Relaxed structures from a DFT study of the reaction Ti(OiPr)4 → Ti(OiPr)3* + OiPr* (dissociative adsorption) on bare wurtzite ZnO(10-10)

They can include metastable forms and reference structures, such as a clean host or a free molecule. Learned potentials proposed many of the starting structures, and made any amorphous part.

A slab (C12H28O68TiZn64), relaxed in r2SCAN+rVV10 with the first 64 atoms held:
173
Lattice="12.9027 0 0 0 10.3924 0 0 0 27.5" pbc="T T F"
O 1.611 1.972 6
O 4.837 1.972 6
O 8.062 1.972 6
O 11.288 1.972 6
O 1.611 7.168 6
O 4.837 7.168 6
O 8.062 7.168 6
O 11.288 7.168 6
Zn 1.607 0.163 6.344
Zn 4.833 0.163 6.344
Zn 8.059 0.163 6.344
Zn 11.284 0.163 6.344
Zn 1.607 5.359 6.344
Zn 4.833 5.359 6.344
Zn 8.059 5.359 6.344
Zn 11.284 5.359 6.344
Zn 3.224 2.578 6.815
Zn 6.45 2.578 6.815
Zn 9.675 2.578 6.815
Zn 12.901 2.578 6.815
Zn 3.224 7.774 6.815
Zn 6.45 7.774 6.815
Zn 9.675 7.774 6.815
Zn 12.901 7.774 6.815
O 3.22 4.541 6.964
O 6.446 4.541 6.964
O 9.671 4.541 6.964
O 12.897 4.541 6.964
O 3.22 9.737 6.964
O 6.446 9.737 6.964
O 9.671 9.737 6.964
O 12.897 9.737 6.964
O 0.003 1.941 8.765
O 3.228 1.941 8.765
O 6.454 1.941 8.765
O 9.68 1.941 8.765
O 0.003 7.137 8.765
O 3.228 7.137 8.765
O 6.454 7.137 8.765
O 9.68 7.137 8.765
Zn -0.001 5.179 8.878
Zn 3.225 5.179 8.878
Zn 6.45 5.179 8.878
Zn 9.676 5.179 8.878
Zn -0.001 10.376 8.878
Zn 3.225 10.376 8.878
Zn 6.45 10.376 8.878
Zn 9.676 10.376 8.878
Zn 1.616 2.556 9.675
Zn 4.841 2.556 9.675
Zn 8.067 2.556 9.675
Zn 11.293 2.556 9.675
Zn 1.616 7.752 9.675
Zn 4.841 7.752 9.675
Zn 8.067 7.752 9.675
Zn 11.293 7.752 9.675
O 1.612 4.53 9.758
O 4.838 4.53 9.758
O 8.064 4.53 9.758
O 11.289 4.53 9.758
O 1.612 9.726 9.758
O 4.838 9.726 9.758
O 8.064 9.726 9.758
O 11.289 9.726 9.758
O 1.636 7.131 11.541
O 11.304 7.107 11.518
Zn 11.339 0.005 11.563
O 1.605 1.932 11.573
O 4.859 1.936 11.573
O 8.088 1.962 11.581
O 11.257 1.957 11.568
Zn 11.324 5.145 11.634
Zn 1.616 5.158 11.645
Zn 4.817 5.181 11.641
Zn 8.049 5.165 11.634
O 8.062 7.142 11.584
O 4.807 7.166 11.605
Zn 8.011 10.391 11.582
Zn 4.84 10.348 11.66
Zn 1.63 10.351 11.658
O 9.678 9.62 12.299
Zn 3.228 2.579 12.45
Zn 0.008 7.802 12.399
Zn 12.875 2.547 12.498
Zn 6.473 2.608 12.479
Zn 9.684 2.67 12.507
O 0.013 4.497 12.527
Zn 9.731 7.647 12.489
Zn 6.444 7.79 12.454
O 3.226 4.545 12.575
O 6.436 4.572 12.552
O 9.68 4.615 12.554
Zn 3.165 7.769 12.557
O 3.237 9.737 12.583
O 6.482 9.761 12.61
O 12.873 9.773 12.561
Zn 9.758 0.044 13.95
O 12.865 7.133 14.178
O 3.237 1.923 14.372
O 9.71 1.926 14.362
O 12.841 1.906 14.39
O 6.479 1.983 14.383
Zn 12.88 5.191 14.435
O 6.485 7.223 14.407
Zn 6.479 0.041 14.523
Zn 3.185 5.211 14.528
Zn 6.468 5.208 14.488
Zn 9.71 5.168 14.515
O 3.11 7.19 14.498
O 9.777 7.192 14.457
Zn 12.862 10.336 14.488
Zn 3.209 10.326 14.55
Zn 1.582 2.719 14.935
Zn 4.836 2.802 14.945
Zn 4.782 7.941 14.983
Zn 8.135 7.971 14.972
Zn 8.089 2.712 15.257
O 1.577 4.532 15.298
O 11.307 4.545 15.326
O 4.839 4.618 15.308
O 8.071 4.593 15.293
O 1.561 9.748 15.299
O 4.899 9.763 15.345
O 8.311 9.879 15.274
Zn 11.286 2.674 15.363
Zn 1.393 7.847 15.37
Zn 11.431 7.756 15.379
O 11.041 9.773 15.353
Ti 9.713 0.178 16.555
H 0.137 0.738 16.811
O 12.821 7.578 16.766
O 8.451 1.62 16.904
O 11.109 1.471 17.025
H 7.035 8.313 17.004
H 12.857 5.525 17.063
H 0.148 3.245 17.243
H 6.375 3.224 17.512
H 8.67 4.242 17.537
H 8.283 7.095 17.477
C 12.407 1.187 17.591
C 12.887 6.455 17.645
H 2.137 6.443 17.691
C 7.578 7.854 17.837
O 9.405 9.433 17.89
C 0.121 2.499 18.046
H 10.764 6.424 17.98
H 6.13 1.55 18.068
C 8.177 2.246 18.172
H 10.034 3.351 18.239
C 6.677 2.476 18.255
C 8.964 3.537 18.321
H 1.146 2.336 18.386
C 1.301 6.507 18.396
H 6.833 7.339 18.447
H 11.967 9.605 18.353
C 11.686 6.474 18.57
C 8.304 8.921 18.643
C 12.295 0.185 18.721
H 7.613 9.755 18.823
H 12.448 2.926 18.872
H 8.486 1.538 18.954
H 1.384 7.44 18.959
H 1.395 5.664 19.086
H 0.371 0.047 19.183
H 6.397 2.859 19.239
H 11.692 5.616 19.248
H 11.676 7.394 19.16
H 8.758 3.988 19.296
H 11.595 0.544 19.482
H 9.453 7.525 19.817
C 8.821 8.399 19.97
H 9.405 9.167 20.477
H 7.983 8.119 20.61

A slab (C12H28O68TiZn64), relaxed in r2SCAN+rVV10 with the first 64 atoms held:
173
Lattice="12.9027 0 0 0 10.3924 0 0 0 27.5" pbc="T T F"
O 1.611 1.972 6
O 4.837 1.972 6
O 8.062 1.972 6
O 11.288 1.972 6
O 1.611 7.168 6
O 4.837 7.168 6
O 8.062 7.168 6
O 11.288 7.168 6
Zn 1.607 0.163 6.344
Zn 4.833 0.163 6.344
Zn 8.059 0.163 6.344
Zn 11.284 0.163 6.344
Zn 1.607 5.359 6.344
Zn 4.833 5.359 6.344
Zn 8.059 5.359 6.344
Zn 11.284 5.359 6.344
Zn 3.224 2.578 6.815
Zn 6.45 2.578 6.815
Zn 9.675 2.578 6.815
Zn 12.901 2.578 6.815
Zn 3.224 7.774 6.815
Zn 6.45 7.774 6.815
Zn 9.675 7.774 6.815
Zn 12.901 7.774 6.815
O 3.22 4.541 6.964
O 6.446 4.541 6.964
O 9.671 4.541 6.964
O 12.897 4.541 6.964
O 3.22 9.737 6.964
O 6.446 9.737 6.964
O 9.671 9.737 6.964
O 12.897 9.737 6.964
O 0.003 1.941 8.765
O 3.228 1.941 8.765
O 6.454 1.941 8.765
O 9.68 1.941 8.765
O 0.003 7.137 8.765
O 3.228 7.137 8.765
O 6.454 7.137 8.765
O 9.68 7.137 8.765
Zn -0.001 5.179 8.878
Zn 3.225 5.179 8.878
Zn 6.45 5.179 8.878
Zn 9.676 5.179 8.878
Zn -0.001 10.376 8.878
Zn 3.225 10.376 8.878
Zn 6.45 10.376 8.878
Zn 9.676 10.376 8.878
Zn 1.616 2.556 9.675
Zn 4.841 2.556 9.675
Zn 8.067 2.556 9.675
Zn 11.293 2.556 9.675
Zn 1.616 7.752 9.675
Zn 4.841 7.752 9.675
Zn 8.067 7.752 9.675
Zn 11.293 7.752 9.675
O 1.612 4.53 9.758
O 4.838 4.53 9.758
O 8.064 4.53 9.758
O 11.289 4.53 9.758
O 1.612 9.726 9.758
O 4.838 9.726 9.758
O 8.064 9.726 9.758
O 11.289 9.726 9.758
O 1.638 7.131 11.541
O 11.309 7.105 11.517
Zn 11.339 0.005 11.563
O 1.604 1.932 11.573
O 4.857 1.935 11.573
O 8.088 1.961 11.581
O 11.258 1.957 11.568
Zn 11.326 5.142 11.634
Zn 1.615 5.159 11.645
Zn 4.817 5.18 11.642
Zn 8.049 5.163 11.634
O 8.061 7.141 11.587
O 4.806 7.165 11.607
Zn 8.01 10.391 11.583
Zn 4.84 10.347 11.661
Zn 1.628 10.351 11.658
O 9.677 9.62 12.298
Zn 3.227 2.58 12.45
Zn 0.011 7.803 12.399
Zn 12.876 2.547 12.5
Zn 6.471 2.607 12.476
Zn 9.684 2.666 12.507
O 0.014 4.498 12.53
Zn 9.736 7.647 12.479
Zn 6.44 7.789 12.454
O 3.225 4.546 12.575
O 6.437 4.572 12.552
O 9.68 4.611 12.553
Zn 3.165 7.769 12.562
O 3.236 9.737 12.583
O 6.483 9.758 12.613
O 12.872 9.774 12.563
Zn 9.758 0.038 13.953
O 12.87 7.135 14.178
O 3.232 1.925 14.371
O 9.708 1.92 14.363
O 12.84 1.908 14.393
O 6.48 1.981 14.376
Zn 12.88 5.194 14.439
O 6.48 7.219 14.417
O 9.785 7.189 14.449
Zn 6.484 0.041 14.529
Zn 3.187 5.212 14.528
Zn 6.467 5.201 14.489
Zn 9.713 5.166 14.512
O 3.114 7.192 14.503
Zn 3.204 10.329 14.548
Zn 12.859 10.337 14.493
Zn 1.58 2.723 14.937
Zn 4.836 2.793 14.946
Zn 8.137 7.967 14.929
Zn 4.782 7.949 14.995
Zn 8.09 2.718 15.246
O 1.579 4.536 15.301
O 11.308 4.545 15.327
O 4.838 4.611 15.303
O 8.074 4.596 15.293
O 1.56 9.75 15.301
O 4.896 9.773 15.344
O 8.31 9.856 15.278
Zn 11.283 2.674 15.363
Zn 1.396 7.849 15.372
Zn 11.436 7.767 15.371
O 11.039 9.777 15.352
Ti 9.706 0.188 16.563
H 0.138 0.765 16.826
O 12.822 7.586 16.764
O 8.427 1.618 16.887
O 11.102 1.479 17.027
H 0.173 5.558 17.114
H 0.108 3.276 17.252
H 6.922 8.859 17.26
H 6.345 3.292 17.357
C 12.399 1.209 17.602
H 8.669 4.192 17.625
H 10.744 6.102 17.566
C 12.856 6.483 17.667
H 5.99 1.595 17.782
O 9.437 9.472 17.908
C 8.035 2.203 18.141
C 0.094 2.531 18.055
C 6.544 2.49 18.078
H 2.026 6.821 18.155
C 11.499 6.334 18.326
H 8.853 7.56 18.265
C 7.135 8.858 18.331
H 1.122 2.383 18.395
H 9.915 3.224 18.435
C 8.85 3.455 18.414
H 11.995 9.622 18.369
C 8.597 8.567 18.621
C 12.293 0.212 18.737
C 1.067 6.715 18.673
H 6.855 9.839 18.72
H 11.231 7.263 18.837
H 6.505 8.104 18.807
H 8.235 1.454 18.919
H 12.415 2.949 18.881
H 6.173 2.826 19.049
H 11.491 5.516 19.051
H 0.366 0.103 19.214
H 0.882 7.631 19.242
H 8.562 3.89 19.375
H 1.153 5.876 19.367
H 11.573 0.557 19.485
C 8.924 8.677 20.098
H 9.985 8.505 20.276
H 8.666 9.674 20.463
H 8.35 7.941 20.664

A slab (C12H28O68TiZn64), relaxed in r2SCAN+rVV10 with the first 64 atoms held:
173
Lattice="12.9027 0 0 0 10.3924 0 0 0 27.5" pbc="T T F"
O 1.611 1.972 6
O 4.837 1.972 6
O 8.062 1.972 6
O 11.288 1.972 6
O 1.611 7.168 6
O 4.837 7.168 6
O 8.062 7.168 6
O 11.288 7.168 6
Zn 1.607 0.163 6.344
Zn 4.833 0.163 6.344
Zn 8.059 0.163 6.344
Zn 11.284 0.163 6.344
Zn 1.607 5.359 6.344
Zn 4.833 5.359 6.344
Zn 8.059 5.359 6.344
Zn 11.284 5.359 6.344
Zn 3.224 2.578 6.815
Zn 6.45 2.578 6.815
Zn 9.676 2.578 6.815
Zn 12.901 2.578 6.815
Zn 3.224 7.774 6.815
Zn 6.45 7.774 6.815
Zn 9.676 7.774 6.815
Zn 12.901 7.774 6.815
O 3.22 4.541 6.964
O 6.446 4.541 6.964
O 9.672 4.541 6.964
O 12.897 4.541 6.964
O 3.22 9.737 6.964
O 6.446 9.737 6.964
O 9.672 9.737 6.964
O 12.897 9.737 6.964
O 0.003 1.941 8.765
O 3.228 1.941 8.765
O 6.454 1.941 8.765
O 9.68 1.941 8.765
O 0.003 7.137 8.765
O 3.228 7.137 8.765
O 6.454 7.137 8.765
O 9.68 7.137 8.765
Zn -0.001 5.179 8.878
Zn 3.225 5.179 8.878
Zn 6.45 5.179 8.878
Zn 9.676 5.179 8.878
Zn -0.001 10.376 8.878
Zn 3.225 10.376 8.878
Zn 6.45 10.376 8.878
Zn 9.676 10.376 8.878
Zn 1.616 2.556 9.675
Zn 4.841 2.556 9.675
Zn 8.067 2.556 9.675
Zn 11.293 2.556 9.675
Zn 1.616 7.752 9.675
Zn 4.841 7.752 9.675
Zn 8.067 7.752 9.675
Zn 11.293 7.752 9.675
O 1.612 4.53 9.758
O 4.838 4.53 9.758
O 8.064 4.53 9.758
O 11.289 4.53 9.758
O 1.612 9.726 9.758
O 4.838 9.726 9.758
O 8.064 9.726 9.758
O 11.289 9.726 9.758
O 11.327 7.108 11.532
Zn 8.003 0.003 11.581
O 1.591 1.932 11.576
O 4.855 1.938 11.572
O 8.084 1.961 11.575
O 11.274 1.954 11.568
Zn 11.32 5.141 11.635
Zn 1.611 5.165 11.642
Zn 4.828 5.173 11.638
Zn 8.05 5.158 11.634
O 1.604 7.145 11.568
O 8.059 7.132 11.564
O 4.839 7.158 11.583
Zn 11.354 10.391 11.573
Zn 1.604 10.349 11.662
Zn 4.842 10.355 11.66
O 9.677 9.635 12.279
Zn 3.221 2.576 12.441
Zn 6.473 2.606 12.478
Zn 12.872 2.569 12.514
Zn 9.688 2.652 12.503
O 9.68 4.596 12.537
Zn 9.722 7.663 12.452
Zn 3.204 7.784 12.469
Zn 6.466 7.79 12.457
Zn 12.884 7.771 12.496
O 0.015 4.528 12.553
O 3.226 4.541 12.552
O 6.439 4.568 12.553
O 3.228 9.748 12.581
O 12.873 9.748 12.599
O 6.476 9.759 12.612
Zn 9.726 0.019 13.955
O 3.229 1.944 14.371
O 9.696 1.913 14.35
O 12.846 1.906 14.4
O 6.483 1.979 14.373
O 3.211 7.167 14.392
O 6.501 7.214 14.403
O 9.756 7.186 14.37
O 12.863 7.172 14.361
Zn 6.497 0.04 14.537
Zn 3.212 5.185 14.497
Zn 6.47 5.205 14.489
Zn 9.706 5.181 14.492
Zn 12.871 5.188 14.482
Zn 12.816 10.336 14.53
Zn 3.212 10.366 14.539
Zn 1.572 2.733 14.945
Zn 4.849 2.786 14.954
Zn 8.148 7.944 15.013
Zn 4.832 7.974 14.965
Zn 1.565 7.919 15.101
Zn 8.094 2.733 15.238
O 1.597 4.55 15.287
O 11.289 4.521 15.294
O 4.846 4.604 15.306
O 8.076 4.608 15.289
O 1.561 9.77 15.326
O 4.886 9.789 15.34
O 11.017 9.8 15.344
O 8.294 9.851 15.283
Zn 11.266 2.655 15.363
Zn 11.316 7.753 15.468
Ti 9.689 0.207 16.571
H 1.341 6.567 16.646
H 0.126 0.765 16.85
O 8.426 1.649 16.874
O 11.095 1.493 17.03
H 8.977 7.046 17.044
H 0.126 3.269 17.264
H 12.262 5.522 17.322
O 11.557 7.465 17.292
H 7.394 7.919 17.319
H 6.308 3.263 17.362
C 12.382 1.214 17.62
H 8.628 4.208 17.635
C 0.993 6.88 17.647
H 5.991 1.555 17.784
C 12.418 6.492 17.82
C 8.267 7.44 17.783
H 1.119 7.955 17.806
O 9.411 9.546 17.932
C 8.022 2.206 18.137
C 0.083 2.532 18.074
C 6.525 2.462 18.08
H 1.655 6.339 18.328
H 7.903 6.578 18.343
H 1.1 2.376 18.442
C 8.815 3.47 18.422
H 11.925 9.632 18.39
H 9.883 3.257 18.45
C 8.978 8.429 18.692
C 12.255 0.216 18.754
H 8.236 1.449 18.902
H 12.389 2.968 18.879
H 6.15 2.786 19.053
H 9.888 7.96 19.076
H 0.326 0.088 19.232
C 12.099 6.318 19.303
H 8.514 3.894 19.384
H 11.062 5.997 19.422
H 7.192 9.396 19.42
H 11.548 0.583 19.504
H 12.745 5.567 19.766
H 12.233 7.267 19.832
C 8.093 8.924 19.82
H 8.627 9.651 20.432
H 7.795 8.089 20.456
